First-principles data

With rVV10, we obtain for TiSnSe4 in C2/m (-1.2% biaxial strain in the (100) plane) a lattice constant a of 13.78 Å, a lattice constant b of 3.689 Å, a lattice constant c of 6.695 Å, a density of 5.376 g/cm³, a mean distance to the nearest neighbour of 2.632 Å and a shortest distance from Sn to its first shell of neighbours of 2.752 Å.
With PET-OMat-S (machine-learned potential), we obtain for ScMgAu2 in #123 (remark: without LO-TO splitting) a highest zone-center phonon of 240 cm-1.
With AM05, we obtain for ScHf2Ir3 in P4/mmm a density of states within about 0.2 eV of the Fermi level of 0.599 states/eV per atom.
With WC, we obtain for Hg3HfTi2N6 in #12 (remark: doubtful: the gap is so narrow that the bands may be crossed or inverted) a theoretical smallest direct gap of 0.974 eV.
Calculations on SrCaMgAs2 in Cmc21 with r2SCAN yield an electron effective mass of 0.34 m_e.
Calculations on Pb2CdSn2S5 in #166 (-1.5% biaxial strain in the (0001) plane) with PBEsol yield a volume of 23.4 Å³/atom.
Calculations on SrCaPt2Ga in #44 (-1.5% biaxial strain in the (010) plane) with HSE06 yield a theoretical band gap of 0.00 eV.
Calculations on TiRuGe in #194 with HSE06 (remark: doubtful: it includes the strain energy of another functional's geometry) yield a formation energy of -0.67 eV/atom.
With r2SCAN, we obtain for scandium dioxide (ScO2) in #12 (+1.5% uniaxial strain along [100]) (remark: without LO-TO splitting) a highest zone-center phonon of 956 cm-1.
Calculations on Mg2Cd2S3Se in #156 with PBEsol yield a lowest optical phonon at the zone centre (negative if imaginary) of 31.60 cm⁻¹, a mean electronic relative permittivity of 5.331 and a long-wavelength refractive index (mean over directions) of 2.309.
Calculations on NaLiBe2Bi2 in P-3m1 with PBEsol yield a lowest optical phonon at the zone centre (negative if imaginary) of 28.92 cm⁻¹.
Calculations on Rh2CuAl in #225 with HISS yield a lowest optical phonon at the zone centre (negative if imaginary) of 203.1 cm⁻¹.
With r2SCAN, we obtain for Ta3NbAs4Se4 in Pm a lowest optical phonon at the zone centre (negative if imaginary) of 80.18 cm⁻¹.
Calculations on Bi2OS2 in #129 (+4.5% shear strain between [001] and [100]) with HSE06+D3 yield a mean distance to the nearest neighbour of 2.464 Å, a shortest distance from O to its first shell of neighbours of 2.310 Å and a longest distance from O to its first shell of neighbours of 2.343 Å.
With PBEsol, we obtain for TiV3 in #123 a lowest optical phonon at the zone centre (negative if imaginary) of 64.90 cm⁻¹.
Calculations on NbV2Pd3 in #123 with r2SCAN yield a resistivity from phonons at 300 K (in the basal plane) of 22.85 μΩ cm, a resistivity from phonons at 300 K (along c) of 20.87 μΩ cm, an electron-phonon coupling constant λ of 0.598 and an electrons' mean free path at 300 K of 4.155 nm.
Calculations on ZrSnSe4 in #10 with rev-vdW-DF2 yield a density of states within about 0.4 eV of the Fermi level of 0.303 states/eV per atom.
With PET-OMAD-S (machine-learned potential), we obtain for Cd5HgS4Se2 in #164 a volume of 20.7 Å³/atom.
With r2SCAN+rVV10, we obtain for Ga3AlN2P2 in R3m a density of states within about 0.2 eV of the Fermi level of 0.060 states/eV per atom.
With PBEsol, we obtain for ZnSnPAs in #24 a volume of 23.6 Å³/atom.
Calculations on Ba3SrTa2O9 in P-3m1 (-2% biaxial strain in the (0001) plane) with HSE12s yield a theoretical band gap of 5.20 eV.
With TM, we obtain for Os2Se5 in C2/m a volume of 22.7 Å³/atom.
Calculations on B2NP in #115 (at 2 GPa) with PBEsol yield a lowest optical phonon at the zone centre (negative if imaginary) of 255.8 cm⁻¹, a mean lattice thermal conductivity at 300 K of 104.6 W/(m K), a lattice thermal conductivity across the c axis at 300 K of 114.4 W/(m K), a lattice thermal conductivity along the c axis at 300 K of 85.01 W/(m K) and a mean lattice thermal conductivity at 300 K with a single isotope of each element of 111.0 W/(m K).
Calculations on Y2Pt3PdSi2 in #156 (on the lattice of Y2Pt3PdGa2) with HSE06 yield a theoretical band gap of 0.00 eV.